Q: What does r2SCAN with HSE06 band edges give for hafnium substituting for indium in wurtzite InN (μ_Hf = -4.1 eV and μ_In = 0 eV, referenced to the elements) (remark: an unsure finite-size correction; not checked against measurements)?
A: The formation energy with Fermi level at valence band top (charge +1) is -1.31 eV and the formation energy with Fermi level in mid gap is -0.97 eV.